Calculated properties

| crystal | space group | system | theory | result |
|---|---|---|---|---|
| In4GaP4As | I-4m2, no. 119 | - | GGA-PBEsol | second-order elastic constant C33 97.23 GPa; second-order elastic constant C44 43.47 GPa; Poisson's ratio νH in the Hill approximation 0.286; estimated Vickers hardness (empirical correlation) 5.057 GPa; polycrystalline longitudinal sound velocity 4.787 km/s; transverse sound velocity vt of the polycrystalline aggregate 2.621 km/s |
| RbK2Cu3Sb2 | R-3m, no. 166 | on the lattice of RbK2Cu3As2 | HSE | second-order elastic constant C33 65.81 GPa; second-order elastic constant C44 20.14 GPa; Poisson's ratio νH in the Hill approximation 0.310; polycrystalline longitudinal sound velocity 3.487 km/s; transverse sound velocity vt of the polycrystalline aggregate 1.830 km/s; elastic-constant Debye temperature TD 205.8 K |
| Na2ThAs2 | P-3m1, no. 164 | - | HSE | second-order elastic constant C33 60.06 GPa; second-order elastic constant C44 28.67 GPa; Poisson's ratio νH in the Hill approximation 0.233; polycrystalline longitudinal sound velocity 3.980 km/s; transverse sound velocity vt of the polycrystalline aggregate 2.348 km/s; elastic-constant Debye temperature TD 260.4 K |
| Nb8Re | I4/mmm | - | GGA-PBEsol | second-order elastic constant C33 294.4 GPa; second-order elastic constant C44 25.52 GPa; Poisson's ratio νH in the Hill approximation 0.413; polycrystalline longitudinal sound velocity 4.976 km/s; transverse sound velocity vt of the polycrystalline aggregate 1.911 km/s; elastic-constant Debye temperature TD 250.4 K |
| Sr4Se3 | R-3m | - | GGA-PBEsol | second-order elastic constant C33 61.52 GPa; second-order elastic constant C44 15.90 GPa; Poisson's ratio νH in the Hill approximation 0.274; polycrystalline longitudinal sound velocity 3.724 km/s; transverse sound velocity vt of the polycrystalline aggregate 2.078 km/s; elastic-constant Debye temperature TD 213.8 K |
| BaCaTe2 | P4/mmm, no. 123 | - | vdW-DF-C09 | second-order elastic constant C33 97.86 GPa; second-order elastic constant C44 14.59 GPa; Poisson's ratio νH in the Hill approximation 0.259; polycrystalline longitudinal sound velocity 3.846 km/s; transverse sound velocity vt of the polycrystalline aggregate 2.193 km/s; elastic-constant Debye temperature TD 217.2 K |
| Sr4CaCd | P4/mmm, no. 123 | - | GGA-PBEsol | second-order elastic constant C33 17.87 GPa; second-order elastic constant C44 12.74 GPa; Poisson's ratio νH in the Hill approximation 0.285; polycrystalline longitudinal sound velocity 2.895 km/s; transverse sound velocity vt of the polycrystalline aggregate 1.588 km/s; elastic-constant Debye temperature TD 150.3 K |
| Ba4BiO6 | R-3c, no. 167 | - | HSE | second-order elastic constant C33 170.1 GPa; second-order elastic constant C44 31.91 GPa; Poisson's ratio νH in the Hill approximation 0.310; polycrystalline longitudinal sound velocity 4.194 km/s; transverse sound velocity vt of the polycrystalline aggregate 2.202 km/s; elastic-constant Debye temperature TD 274.7 K |